DFT results

* PdTl2Cl3Br (Amm2, #38): DSH+SOC computed energy band gap 3.28 eV
* WNb3 (Pm-3n, #223): WC computed energy band gap 0.00 eV